Computed values

A neutral S vacancy (VS) (site 2 of 4) in WSSe (space group #6) (24-atom supercell, referenced to the pure elements) was studied in PET-OMAD-S+D3(BJ) (machine-learned potential), where its defect formation energy equals 3.88 eV. the half-Heusler PbPtHf (110) surface (film 11.3 angstroms in thickness) was studied in PBEsol, where its work function equals 4.32 eV. the orthorhombic InGdO<sub>3</sub> (001) surface (film 8.3 angstroms in thickness) was studied in r2SCAN, where its net moment equals 1.40 μB per atom. Within r2SCAN+rVV10, a sheet of YHBrI (space group P-3m1) (3 layers) (remark: doubtful) is found to have an ionization potential of 6.29 eV.